Calculated properties

VASP (PBEsol) gives cubic GaN doped with magnesium to a concentration of 10^15 cm⁻³ and annealed at 1000 °C after growth at 1000 °C, anion share 1 and a hydrogen pressure of 10^0 bar (remark: hydrogen from H2 or its compound with the anion, whichever gives it the lower chemical potential) an acceptor level of 0.127 eV.

VASP (PBEsol) predicts that Cu2O with 10^16 sodium dopant atoms per cubic centimetre, synthesized at 1100 °C with the anion share set to 1 has an acceptor level of 0.145 eV.